Calculated properties

According to transition-state theory with Eckart tunneling on PBE0-D3(BJ)//ωB97X-D3(BJ), the gas-phase abstraction MoH2Cp2 + F → MoHCp2 + HF (remark: not checked against measurements; in ωB97M-V at 300 °C it's limited by collisions, so only an upper bound; overstated, as the saddle lies below the reactants) has a log10 of the rate constant in cm³ molecule⁻¹ s⁻¹ (100 °C, high-pressure limit) of -9.3, a log10 of the rate constant in cm³ molecule⁻¹ s⁻¹ (200 °C, high-pressure limit) of -9.2, a log10 of the rate constant in cm³ molecule⁻¹ s⁻¹ (300 °C, high-pressure limit) of -9.2 and a log10 of the rate constant in cm³ molecule⁻¹ s⁻¹ (400 °C, high-pressure limit) of -9.1.
According to transition-state theory with Eckart tunneling on r2SCAN-D4//ωB97X-D3(BJ), the gas-phase protolysis SiH(N(CH3)2)3 + N2H4 → Si(N(CH3)2)3(NHNH2) + H2 (remark: the same calculation in ωB97M-V missed its lab check on rates) has a log10 of the rate constant in cm³ molecule⁻¹ s⁻¹ (100 °C, high-pressure limit) of -33.6, a log10 of the rate constant in cm³ molecule⁻¹ s⁻¹ (200 °C, high-pressure limit) of -29.8, a log10 of the rate constant in cm³ molecule⁻¹ s⁻¹ (300 °C, high-pressure limit) of -27.3 and a log10 of the rate constant in cm³ molecule⁻¹ s⁻¹ (400 °C, high-pressure limit) of -25.4.
According to transition-state theory with Eckart tunneling on PBE0-D3(BJ)//ωB97X-D3(BJ), the gas-phase protolysis NbH3Cp2 + HCl → NbH2Cp2Cl + H2 (remark: the same calculation in ωB97M-V missed its lab check on rates) has a log10 of the rate constant in cm³ molecule⁻¹ s⁻¹ (100 °C, high-pressure limit) of -22.0, a log10 of the rate constant in cm³ molecule⁻¹ s⁻¹ (200 °C, high-pressure limit) of -20.0, a log10 of the rate constant in cm³ molecule⁻¹ s⁻¹ (300 °C, high-pressure limit) of -18.6 and a log10 of the rate constant in cm³ molecule⁻¹ s⁻¹ (400 °C, high-pressure limit) of -17.6.
At the transition-state theory with Eckart tunneling on r2SCAN-D4//ωB97X-D3(BJ) level, the gas-phase oxidative addition Ru(CH3)Cp(CO) + CH3OH → RuH(CH3O)(CH3)Cp(CO) (remark: the same calculation in ωB97M-V missed its lab check on rates; may be far slower at low pressure) shows a log10 of the rate constant in cm³ molecule⁻¹ s⁻¹ (100 °C, high-pressure limit) of -15.9, a log10 of the rate constant in cm³ molecule⁻¹ s⁻¹ (200 °C, high-pressure limit) of -15.8, a log10 of the rate constant in cm³ molecule⁻¹ s⁻¹ (300 °C, high-pressure limit) of -15.6 and a log10 of the rate constant in cm³ molecule⁻¹ s⁻¹ (400 °C, high-pressure limit) of -15.5.
According to transition-state theory with Eckart tunneling on r2SCAN-D4//ωB97X-D3(BJ), the gas-phase protolysis MoCp2Cl2 + N2H4 → Mo(NH2NH)Cp2Cl + HCl (remark: the same calculation in ωB97M-V missed its lab check on rates) has a log10 of the rate constant in cm³ molecule⁻¹ s⁻¹ (100 °C, high-pressure limit) of -28.2, a log10 of the rate constant in cm³ molecule⁻¹ s⁻¹ (200 °C, high-pressure limit) of -25.4, a log10 of the rate constant in cm³ molecule⁻¹ s⁻¹ (300 °C, high-pressure limit) of -23.6 and a log10 of the rate constant in cm³ molecule⁻¹ s⁻¹ (400 °C, high-pressure limit) of -22.3.
According to transition-state theory with Eckart tunneling on PW6B95-D3(BJ)//ωB97X-D3(BJ), the gas-phase silylation reaction NbBr5 + Si2Cl6 → Nb(SiCl3)Br4 + SiBrCl3 (remark: not checked against measurements) has a log10 of the rate constant in cm³ molecule⁻¹ s⁻¹ (100 °C, high-pressure limit) of -37.8, a log10 of the rate constant in cm³ molecule⁻¹ s⁻¹ (200 °C, high-pressure limit) of -33.2, a log10 of the rate constant in cm³ molecule⁻¹ s⁻¹ (300 °C, high-pressure limit) of -30.2 and a log10 of the rate constant in cm³ molecule⁻¹ s⁻¹ (400 °C, high-pressure limit) of -28.1.
At the transition-state theory with Eckart tunneling on ωB97M-V//ωB97X-D3(BJ) level, the reaction of MoOCl4 with CH3CH2OH to form MoO(CH3CH2O)Cl3 and HCl in the gas phase (remark: this method missed its lab check on rates) shows a log10 of the rate constant in cm³ molecule⁻¹ s⁻¹ (100 °C, high-pressure limit) of -15.1, a log10 of the rate constant in cm³ molecule⁻¹ s⁻¹ (200 °C, high-pressure limit) of -15.0, a log10 of the rate constant in cm³ molecule⁻¹ s⁻¹ (300 °C, high-pressure limit) of -15.0 and a log10 of the rate constant in cm³ molecule⁻¹ s⁻¹ (400 °C, high-pressure limit) of -14.9.
According to transition-state theory with Eckart tunneling on PW6B95-D3(BJ)//ωB97X-D3(BJ), the vapor-phase protolysis Si(CH3)3(N(CH3)2) + CH3CH2OH -> Si(CH3)3(OCH2CH3) + HN(CH3)2 (remark: the same calculation in ωB97M-V missed its lab check on rates) has a log10 of the rate constant in cm³ molecule⁻¹ s⁻¹ (100 °C, high-pressure limit) of -26.9, a log10 of the rate constant in cm³ molecule⁻¹ s⁻¹ (200 °C, high-pressure limit) of -24.6, a log10 of the rate constant in cm³ molecule⁻¹ s⁻¹ (300 °C, high-pressure limit) of -23.1 and a log10 of the rate constant in cm³ molecule⁻¹ s⁻¹ (400 °C, high-pressure limit) of -21.9.
At the transition-state theory with Eckart tunneling on PBE0-D3(BJ)//ωB97X-D3(BJ) level, the gas-phase oxidative addition Ru(CO)3 + HF → RuHF(CO)3 (remark: the same calculation in ωB97M-V missed its lab check on rates; overstated, as the saddle lies below the reactants; may be far slower at low pressure) shows a log10 of the rate constant in cm³ molecule⁻¹ s⁻¹ (100 °C, high-pressure limit) of -12.3, a log10 of the rate constant in cm³ molecule⁻¹ s⁻¹ (200 °C, high-pressure limit) of -12.5, a log10 of the rate constant in cm³ molecule⁻¹ s⁻¹ (300 °C, high-pressure limit) of -12.6 and a log10 of the rate constant in cm³ molecule⁻¹ s⁻¹ (400 °C, high-pressure limit) of -12.6.
At the transition-state theory with Eckart tunneling on r2SCAN-D4//ωB97X-D3(BJ) level, the gas-phase protolysis Ir(cod)Cp + HI → Ir(cod)I + CpH (cod: 1,5-cyclooctadiene) (remark: the same calculation in ωB97M-V missed its lab check on rates) shows a log10 of the rate constant in cm³ molecule⁻¹ s⁻¹ (100 °C, high-pressure limit) of -22.5, a log10 of the rate constant in cm³ molecule⁻¹ s⁻¹ (200 °C, high-pressure limit) of -20.7, a log10 of the rate constant in cm³ molecule⁻¹ s⁻¹ (300 °C, high-pressure limit) of -19.6 and a log10 of the rate constant in cm³ molecule⁻¹ s⁻¹ (400 °C, high-pressure limit) of -18.7.
According to transition-state theory with Eckart tunneling on CCSD(T)//ωB97X-D3(BJ), the reaction SiH2(N(CH3)2)(OCH3)(g) + CH3OH(g) → SiH(N(CH3)2)(OCH3)2(g) + H2(g) (remark: the same calculation in ωB97M-V missed its lab check on rates) has a log10 of the rate constant in cm³ molecule⁻¹ s⁻¹ (100 °C, high-pressure limit) of -30.0, a log10 of the rate constant in cm³ molecule⁻¹ s⁻¹ (200 °C, high-pressure limit) of -26.9, a log10 of the rate constant in cm³ molecule⁻¹ s⁻¹ (300 °C, high-pressure limit) of -24.8 and a log10 of the rate constant in cm³ molecule⁻¹ s⁻¹ (400 °C, high-pressure limit) of -23.3.
At the transition-state theory with Eckart tunneling on r2SCAN-D4//ωB97X-D3(BJ) level, the gas-phase protolysis Ru(dmpd)2 + CH3OH → Ru(CH3O)(dmpd) + Hdmpd (Hdmpd: 2,4-dimethyl-1,3-pentadiene, dmpd: 2,4-dimethylpentadienyl) (remark: the same calculation in ωB97M-V missed its lab check on rates) shows a log10 of the rate constant in cm³ molecule⁻¹ s⁻¹ (100 °C, high-pressure limit) of -23.0, a log10 of the rate constant in cm³ molecule⁻¹ s⁻¹ (200 °C, high-pressure limit) of -19.5, a log10 of the rate constant in cm³ molecule⁻¹ s⁻¹ (300 °C, high-pressure limit) of -18.2 and a log10 of the rate constant in cm³ molecule⁻¹ s⁻¹ (400 °C, high-pressure limit) of -17.6.
At the transition-state theory with Eckart tunneling on r2SCAN-D4//ωB97X-D3(BJ) level, the gas-phase protolysis Al(CH3)2Cl + CH3C(O)OH → Al(CH3C(O)O)(CH3)Cl + CH4 (remark: the same calculation in ωB97M-V missed its lab check on rates; in ωB97M-V at 300 °C it's limited by collisions, so only an upper bound; overstated, as the saddle lies below the reactants) shows a log10 of the rate constant in cm³ molecule⁻¹ s⁻¹ (100 °C, high-pressure limit) of -9.4, a log10 of the rate constant in cm³ molecule⁻¹ s⁻¹ (200 °C, high-pressure limit) of -9.4, a log10 of the rate constant in cm³ molecule⁻¹ s⁻¹ (300 °C, high-pressure limit) of -9.3 and a log10 of the rate constant in cm³ molecule⁻¹ s⁻¹ (400 °C, high-pressure limit) of -9.3.
According to transition-state theory with Eckart tunneling on r2SCAN-D4//ωB97X-D3(BJ), the gas-phase ligand exchange Rh(hfac)(CO)2 + SiH2Cl2 → RhCl(CO)2 + SiH2ClOC(CF3)(CHC(CF3)(O)) (hfac: hexafluoroacetylacetonate) (remark: not checked against measurements; a lower saddle may exist) has a log10 of the rate constant in cm³ molecule⁻¹ s⁻¹ (100 °C, high-pressure limit) of -28.8, a log10 of the rate constant in cm³ molecule⁻¹ s⁻¹ (200 °C, high-pressure limit) of -26.0, a log10 of the rate constant in cm³ molecule⁻¹ s⁻¹ (300 °C, high-pressure limit) of -24.1 and a log10 of the rate constant in cm³ molecule⁻¹ s⁻¹ (400 °C, high-pressure limit) of -22.8.
According to transition-state theory with Eckart tunneling on PBE0-D3(BJ)//ωB97X-D3(BJ), the gas-phase abstraction reaction Rh(C5H4C2H5)(CO)2 + OH → Rh(cyclo[C(CHCH3)CHCHCHCH])(CO)2 + H2O (remark: not checked against measurements; overstated, as the saddle lies below the reactants) has a log10 of the rate constant in cm³ molecule⁻¹ s⁻¹ (100 °C, high-pressure limit) of -9.4, a log10 of the rate constant in cm³ molecule⁻¹ s⁻¹ (200 °C, high-pressure limit) of -9.8, a log10 of the rate constant in cm³ molecule⁻¹ s⁻¹ (300 °C, high-pressure limit) of -10.2 and a log10 of the rate constant in cm³ molecule⁻¹ s⁻¹ (400 °C, high-pressure limit) of -10.6.
At the transition-state theory with Eckart tunneling on PW6B95-D3(BJ)//ωB97X-D3(BJ) level, the gas-phase protolysis WH2Cp2 + PH3 → WH2(PH2)Cp + CpH (remark: the same calculation in ωB97M-V missed its lab check on rates) shows a log10 of the rate constant in cm³ molecule⁻¹ s⁻¹ (100 °C, high-pressure limit) of -40.9, a log10 of the rate constant in cm³ molecule⁻¹ s⁻¹ (200 °C, high-pressure limit) of -34.7, a log10 of the rate constant in cm³ molecule⁻¹ s⁻¹ (300 °C, high-pressure limit) of -31.0 and a log10 of the rate constant in cm³ molecule⁻¹ s⁻¹ (400 °C, high-pressure limit) of -28.3.
According to transition-state theory with Eckart tunneling on PBE0-D3(BJ)//ωB97X-D3(BJ), the ligand redistribution between SiH2Br2 and SiH4 in the gas phase, giving 2 SiH3Br (remark: not checked against measurements) has a log10 of the rate constant in cm³ molecule⁻¹ s⁻¹ (100 °C, high-pressure limit) of -34.8, a log10 of the rate constant in cm³ molecule⁻¹ s⁻¹ (200 °C, high-pressure limit) of -30.1, a log10 of the rate constant in cm³ molecule⁻¹ s⁻¹ (300 °C, high-pressure limit) of -27.0 and a log10 of the rate constant in cm³ molecule⁻¹ s⁻¹ (400 °C, high-pressure limit) of -24.8.
According to transition-state theory with Eckart tunneling on CCSD(T)//ωB97X-D3(BJ), the homogeneous gas reaction CrO2Cl2 + BCl3 → CrO(BCl2O)Cl3 (addition route) (remark: not checked against measurements; part of the path wasn't followed, so the barrier may be higher; may be far slower at low pressure; its basis overbinds saddles with such heavy atoms, so the barrier is probably too low) has a log10 of the rate constant in cm³ molecule⁻¹ s⁻¹ (100 °C, high-pressure limit) of -25.4, a log10 of the rate constant in cm³ molecule⁻¹ s⁻¹ (200 °C, high-pressure limit) of -23.2, a log10 of the rate constant in cm³ molecule⁻¹ s⁻¹ (300 °C, high-pressure limit) of -21.8 and a log10 of the rate constant in cm³ molecule⁻¹ s⁻¹ (400 °C, high-pressure limit) of -20.8.
According to transition-state theory with Eckart tunneling on PW6B95-D3(BJ)//ωB97X-D3(BJ), the reaction of SiI2(CH3)2 with HI to form SiI3CH3 and CH4 in the gas phase (remark: the same calculation in ωB97M-V missed its lab check on rates) has a log10 of the rate constant in cm³ molecule⁻¹ s⁻¹ (100 °C, high-pressure limit) of -38.6, a log10 of the rate constant in cm³ molecule⁻¹ s⁻¹ (200 °C, high-pressure limit) of -33.3, a log10 of the rate constant in cm³ molecule⁻¹ s⁻¹ (300 °C, high-pressure limit) of -29.8 and a log10 of the rate constant in cm³ molecule⁻¹ s⁻¹ (400 °C, high-pressure limit) of -27.4.
According to transition-state theory with Eckart tunneling on ωB97M-V//ωB97X-D3(BJ), the reaction of Ta(NH2)3Cl2 with NH3 to form Ta(NH2)4Cl and HCl in the gas phase (remark: this method missed its lab check on rates) has a log10 of the rate constant in cm³ molecule⁻¹ s⁻¹ (100 °C, high-pressure limit) of -20.1, a log10 of the rate constant in cm³ molecule⁻¹ s⁻¹ (200 °C, high-pressure limit) of -18.7, a log10 of the rate constant in cm³ molecule⁻¹ s⁻¹ (300 °C, high-pressure limit) of -17.7 and a log10 of the rate constant in cm³ molecule⁻¹ s⁻¹ (400 °C, high-pressure limit) of -17.1.
According to transition-state theory with Eckart tunneling on ωB97M-V//ωB97X-D3(BJ), the gas-phase protolysis Co(EtCp)2 + CH3OH → Co(CH3O)(EtCp) + EtCpH (EtCpH: 1-ethylcyclopentadiene) (remark: this method missed its lab check on rates; needs a change of spin, so may be far slower; another path, which needs no crossing of spins, may set the rate) has a log10 of the rate constant in cm³ molecule⁻¹ s⁻¹ (100 °C, quartet path, high-pressure limit) of -23.0, a log10 of the rate constant in cm³ molecule⁻¹ s⁻¹ (200 °C, quartet path, high-pressure limit) of -21.1, a log10 of the rate constant in cm³ molecule⁻¹ s⁻¹ (300 °C, quartet path, high-pressure limit) of -19.8 and a log10 of the rate constant in cm³ molecule⁻¹ s⁻¹ (400 °C, quartet path, high-pressure limit) of -18.9.
According to transition-state theory with Eckart tunneling on r2SCAN-D4//ωB97X-D3(BJ), the reaction of Al(C2H5)3 with CH3CH2OH to form Al(CH3CH2O)(C2H5)2 and C2H6 in the gas phase (remark: the same calculation in ωB97M-V missed its lab check on rates; overstated, as the saddle lies below the reactants) has a log10 of the rate constant in cm³ molecule⁻¹ s⁻¹ (100 °C, high-pressure limit) of -9.9, a log10 of the rate constant in cm³ molecule⁻¹ s⁻¹ (200 °C, high-pressure limit) of -10.9, a log10 of the rate constant in cm³ molecule⁻¹ s⁻¹ (300 °C, high-pressure limit) of -11.6 and a log10 of the rate constant in cm³ molecule⁻¹ s⁻¹ (400 °C, high-pressure limit) of -12.1.
According to transition-state theory with Eckart tunneling on r2SCAN-D4//ωB97X-D3(BJ), the gas-phase reaction MoCp2 + SiF(OH)(OSiH3)2 → MoH(OSiF(OSiH3)2)Cp2 (second reactant: a molecular model of a silanol beside a fluoride; surface modeled: silica) (remark: not checked against measurements; needs a change of spin, so may be far slower; another path, which needs no crossing of spins, may set the rate) has a log10 of the rate constant in cm³ molecule⁻¹ s⁻¹ (100 °C, singlet path, high-pressure limit) of -18.5, a log10 of the rate constant in cm³ molecule⁻¹ s⁻¹ (200 °C, singlet path, high-pressure limit) of -18.3, a log10 of the rate constant in cm³ molecule⁻¹ s⁻¹ (300 °C, singlet path, high-pressure limit) of -18.1 and a log10 of the rate constant in cm³ molecule⁻¹ s⁻¹ (400 °C, singlet path, high-pressure limit) of -18.0.
According to transition-state theory with Eckart tunneling on r2SCAN-D4//ωB97X-D3(BJ), the gas-phase reaction CoCp(CO) + Si(OOH)(OSiH3)3 → CoH(OOSi(OSiH3)3)Cp(CO) (second reactant: a molecular model of a hydroperoxide; surface modeled: silica) (remark: not checked against measurements; needs a change of spin, so may be far slower) has a log10 of the rate constant in cm³ molecule⁻¹ s⁻¹ (100 °C, singlet path, high-pressure limit) of -19.0, a log10 of the rate constant in cm³ molecule⁻¹ s⁻¹ (200 °C, singlet path, high-pressure limit) of -18.8, a log10 of the rate constant in cm³ molecule⁻¹ s⁻¹ (300 °C, singlet path, high-pressure limit) of -18.6 and a log10 of the rate constant in cm³ molecule⁻¹ s⁻¹ (400 °C, singlet path, high-pressure limit) of -18.5.
At the transition-state theory with Eckart tunneling on PBE0-D3(BJ)//ωB97X-D3(BJ) level, the vapor-phase conversion of SiH3OCH3 and AlH3 into SiH4 and AlH2(CH3O) by exchange of ligands (remark: not checked against measurements; overstated, as the saddle lies below the reactants) shows a log10 of the rate constant in cm³ molecule⁻¹ s⁻¹ (100 °C, high-pressure limit) of -9.3, a log10 of the rate constant in cm³ molecule⁻¹ s⁻¹ (200 °C, high-pressure limit) of -9.3, a log10 of the rate constant in cm³ molecule⁻¹ s⁻¹ (300 °C, high-pressure limit) of -9.5 and a log10 of the rate constant in cm³ molecule⁻¹ s⁻¹ (400 °C, high-pressure limit) of -9.8.
According to transition-state theory with Eckart tunneling on r2SCAN-D4//ωB97X-D3(BJ), the vapor-phase conversion of RuOF4 and AlI3 into RuOF3I and AlFI2 by exchange of ligands (remark: not checked against measurements; in ωB97M-V at 300 °C it's limited by collisions, so only an upper bound; overstated, as the saddle lies below the reactants) has a log10 of the rate constant in cm³ molecule⁻¹ s⁻¹ (100 °C, high-pressure limit) of -9.7, a log10 of the rate constant in cm³ molecule⁻¹ s⁻¹ (200 °C, high-pressure limit) of -9.7, a log10 of the rate constant in cm³ molecule⁻¹ s⁻¹ (300 °C, high-pressure limit) of -9.6 and a log10 of the rate constant in cm³ molecule⁻¹ s⁻¹ (400 °C, high-pressure limit) of -9.6.
At the transition-state theory with Eckart tunneling on PBE0-D3(BJ)//ωB97X-D3(BJ) level, the vapor-phase conversion of Ta(CH3)3Cl2 and GeH4 into TaH(CH3)3Cl and GeH3Cl by exchange of ligands (remark: not checked against measurements) shows a log10 of the rate constant in cm³ molecule⁻¹ s⁻¹ (100 °C, high-pressure limit) of -31.3, a log10 of the rate constant in cm³ molecule⁻¹ s⁻¹ (200 °C, high-pressure limit) of -27.5, a log10 of the rate constant in cm³ molecule⁻¹ s⁻¹ (300 °C, high-pressure limit) of -25.0 and a log10 of the rate constant in cm³ molecule⁻¹ s⁻¹ (400 °C, high-pressure limit) of -23.2.
According to transition-state theory with Eckart tunneling on CCSD(T)//ωB97X-D3(BJ), the reaction of Ti(CH3)Cl3 with N2H4 to form Ti(NH2NH)Cl3 and CH4 in the gas phase (remark: the same calculation in ωB97M-V missed its lab check on rates; its basis overbinds saddles with such heavy atoms, so the barrier is probably too low) has a log10 of the rate constant in cm³ molecule⁻¹ s⁻¹ (100 °C, high-pressure limit) of -18.0, a log10 of the rate constant in cm³ molecule⁻¹ s⁻¹ (200 °C, high-pressure limit) of -17.4, a log10 of the rate constant in cm³ molecule⁻¹ s⁻¹ (300 °C, high-pressure limit) of -17.0 and a log10 of the rate constant in cm³ molecule⁻¹ s⁻¹ (400 °C, high-pressure limit) of -16.7.
At the transition-state theory with Eckart tunneling on CCSD(T)//ωB97X-D3(BJ) level, the gas-phase protonolysis RuOF4 + HN(CH3)2 → RuO(N(CH3)2)F3 + HF (remark: the same calculation in ωB97M-V missed its lab check on rates; overstated, as the saddle lies below the reactants; its basis overbinds saddles with such heavy atoms, so the barrier is probably too low) shows a log10 of the rate constant in cm³ molecule⁻¹ s⁻¹ (100 °C, high-pressure limit) of -9.4, a log10 of the rate constant in cm³ molecule⁻¹ s⁻¹ (200 °C, high-pressure limit) of -9.4, a log10 of the rate constant in cm³ molecule⁻¹ s⁻¹ (300 °C, high-pressure limit) of -9.4 and a log10 of the rate constant in cm³ molecule⁻¹ s⁻¹ (400 °C, high-pressure limit) of -9.5.
At the transition-state theory with Eckart tunneling on r2SCAN-D4//ωB97X-D3(BJ) level, the gas-phase reaction MoCl5 + SiH3OH → Mo(OSiH3)Cl4 + HCl (second reactant: a molecular model of a lone silanol, in its smallest model; surface modeled: silica) (remark: not checked against measurements) shows a log10 of the rate constant in cm³ molecule⁻¹ s⁻¹ (100 °C, high-pressure limit) of -15.3, a log10 of the rate constant in cm³ molecule⁻¹ s⁻¹ (200 °C, high-pressure limit) of -15.2, a log10 of the rate constant in cm³ molecule⁻¹ s⁻¹ (300 °C, high-pressure limit) of -15.1 and a log10 of the rate constant in cm³ molecule⁻¹ s⁻¹ (400 °C, high-pressure limit) of -15.0.
At the transition-state theory with Eckart tunneling on PBE0-D3(BJ)//ωB97X-D3(BJ) level, the gas-phase oxygen atom transfer reaction IrH(PF3)3 + N2O → IrH(O)(PF3)3 + N2 (remark: the same calculation in ωB97M-V missed its lab check on rates; needs a change of spin, so may be far slower; strong spin-orbit coupling is left out; a far lower saddle may exist) shows a log10 of the rate constant in cm³ molecule⁻¹ s⁻¹ (100 °C, singlet path, high-pressure limit) of -36.9, a log10 of the rate constant in cm³ molecule⁻¹ s⁻¹ (200 °C, singlet path, high-pressure limit) of -32.0, a log10 of the rate constant in cm³ molecule⁻¹ s⁻¹ (300 °C, singlet path, high-pressure limit) of -28.8 and a log10 of the rate constant in cm³ molecule⁻¹ s⁻¹ (400 °C, singlet path, high-pressure limit) of -26.5.
At the transition-state theory with Eckart tunneling on r2SCAN-D4//ωB97X-D3(BJ) level, the gas-phase protolysis Mo((CH3)3CN)2(N(CH3)2)2 + N2H4 → Mo((CH3)3CN)2(N(CH3)2)(NH2NH) + HN(CH3)2 (remark: the same calculation in ωB97M-V missed its lab check on rates) shows a log10 of the rate constant in cm³ molecule⁻¹ s⁻¹ (100 °C, high-pressure limit) of -20.8, a log10 of the rate constant in cm³ molecule⁻¹ s⁻¹ (200 °C, high-pressure limit) of -19.8, a log10 of the rate constant in cm³ molecule⁻¹ s⁻¹ (300 °C, high-pressure limit) of -19.1 and a log10 of the rate constant in cm³ molecule⁻¹ s⁻¹ (400 °C, high-pressure limit) of -18.5.